DFT results

| Compound | Space group | Theory | Remark | Result |
|---|---|---|---|---|
| Sn7GeAs8Se8 | P2 | r2SCAN+D3(BJ) | doubtful | hole eff. mass (directional harmonic avg.) 0.586 m_e |
| SrPH | R3m | WC | - | hole eff. mass (directional harmonic avg.) 0.305 m_e |
| Mg2Zn4S3Te3 | P3m1 | GGA-PBEsol | - | hole eff. mass (directional harmonic avg.) 0.342 m_e; Voigt–Reuss–Hill shear modulus 20.12 GPa; E_VRH 53.66 GPa; C11 84.13 GPa; C12 39.74 GPa |
| cadmium mercury zinc sulfide Cd2HgZn3S6 | P3m1 | LDA | - | hole eff. mass (directional harmonic avg.) 0.314 m_e |
| MgGeTe2 | P63mc | rVV10 | - | hole eff. mass (directional harmonic avg.) 0.368 m_e |
| NiC2N2Se2 | C2/m | LDA+U | - | hole eff. mass (directional harmonic avg.) 0.637 m_e; largest atomic spin magnetic moment 1.502 Bohr magnetons |
| magnesium cadmium zinc selenide Mg2CdZn2Se5 | R3m | MN12-L | - | hole eff. mass (directional harmonic avg.) 0.440 m_e |
| Cd3MgSTe3 | P3m1 | LDA | - | hole eff. mass (directional harmonic avg.) 0.217 m_e |
| Al2C3N6 | R-3c | MS-PBEl | - | hole eff. mass (directional harmonic avg.) 1.297 m_e |
| Na2SbInTe4 | P2/m | MVS | - | hole eff. mass (directional harmonic avg.) 0.523 m_e |
| Na3HCl2 | P-3m1 | r2SCAN+rVV10 | doubtful | hole eff. mass (directional harmonic avg.) 2.269 m_e |
| magnesium cadmium zinc selenide Mg2CdZnSe4 | I-42m | r²SCAN | - | hole eff. mass (directional harmonic avg.) 0.408 m_e |
| Rb2CN2 | C2/m | MVS | doubtful | hole eff. mass (directional harmonic avg.) 2.801 m_e |
| Sn2PbGeSe2Te2 | Pm | r2SCAN+rVV10 | - | hole eff. mass (directional harmonic avg.) 0.379 m_e; max. Γ phonon freq. (computed cell) 194.0 cm^-1 |
| KRbCdFCl3 | Imm2 | HSE | doubtful | hole eff. mass (directional harmonic avg.) 1.705 m_e |
| sodium cesium niobium oxide Na2CsNbO4 | I-42m | r²SCAN | doubtful | hole eff. mass (directional harmonic avg.) 2.449 m_e |
| Al2CTe | I-42d | optB88-vdW | - | hole eff. mass (directional harmonic avg.) 0.409 m_e |
| BaSbO3 | R-3 | HISS | - | hole eff. mass (directional harmonic avg.) 0.578 m_e |
| MoN2F4 | P-1 | rMS-RPBEl | doubtful | hole eff. mass (directional harmonic avg.) 5.097 m_e |
| ScSbS2 | P1 | GGA-PBEsol | - | hole eff. mass (directional harmonic avg.) 0.366 m_e; Voigt–Reuss–Hill shear modulus 16.19 GPa; E_VRH 42.85 GPa; Voigt-Reuss-Hill Poisson ratio ν_VRH 0.323; longitudinal sound speed in the polycrystalline material 3.943 km s⁻¹ |
| Bi2Si2O7 | C2/m | mBEEF | - | hole eff. mass (directional harmonic avg.) 0.897 m_e |
| magnesium gallium selenide MgGa2Se4 | P-42m | SOGGA | doubtful | hole eff. mass (directional harmonic avg.) 0.789 m_e |
| ordered Sc0.2Al0.8N | I-4m2 | LDA | doubtful | hole eff. mass (directional harmonic avg.) 1.298 m_e |
| Rb2ZnI3Cl | Immm | LDA | doubtful | hole eff. mass (directional harmonic avg.) 1.746 m_e |
| Al2GaBAs4 | Pmm2 | MS1 | - | hole eff. mass (directional harmonic avg.) 0.220 m_e |
| indium gallium aluminum antimonide In2Ga3AlSb6 | Pmm2 | r²SCAN | doubtful: the gap is so narrow that the bands may be inverted | hole eff. mass (directional harmonic avg.) 0.060 m_e |
| rubidium gold silver selenide Rb2AuAgSe2 | C2/m | GGA-PBEsol | - | hole eff. mass (directional harmonic avg.) 0.392 m_e; Voigt–Reuss–Hill shear modulus 5.74 GPa; E_VRH 15.28 GPa; Voigt-Reuss-Hill Poisson ratio ν_VRH 0.332; longitudinal sound speed in the polycrystalline material 2.140 km s⁻¹ |
| HfPt2Se5Te | Cm | r2SCAN+SOC | - | hole eff. mass (directional harmonic avg.) 0.589 m_e |
| yttrium scandium gallium nitride Y2ScGaN4 | Pmmm | GGA-PBEsol | - | hole eff. mass (directional harmonic avg.) 0.316 m_e; Voigt–Reuss–Hill shear modulus 109.3 GPa; E_VRH 272.3 GPa; Voigt-Reuss-Hill Poisson ratio ν_VRH 0.246; longitudinal sound speed in the polycrystalline material 7.515 km s⁻¹ |
| Li2Be2PSb | P4mm | AK13 | - | hole eff. mass (directional harmonic avg.) 0.338 m_e |
| strontium tin telluride Sr4SnTe5 | I4/mmm | GGA-PBEsol | - | hole eff. mass (directional harmonic avg.) 0.140 m_e |
| Cs2InP | Amm2 | GGA-PBEsol | doubtful: the gap is so narrow that the bands may be inverted | hole eff. mass (directional harmonic avg.) 1.036 m_e |